Simulation summary

Crystal & Space group & Method & Density ρ [g/cc] & Energy relative to competing phases [meV per atom] & E$_{coh}$ [eV atom⁻¹] \\
\hline
BeZnGa$_2$As$_2$Te$_2$ & P222$_1$, #17 & r²SCAN & 5.32 & 38 & 3.09 \\